First-principles data

formula	case	theory	remark	energy of the crystal that it was cut from relative to the bulk monoclinic (P21/c) phase [meV per cation]
slab model of the orthorhombic Pbcn Hf0.5Zr0.5O2 (100) surface (free-standing, 6 cation layers)	indexed with a = 4.9 Å, b = 5.7 Å, c = 5.2 Å, Hf and Zr on alternating planes, each surface with 1 NH in place of O per 30 Å²	PBEsol on r²SCAN+rVV10 geometries	not checked against measurements	146.2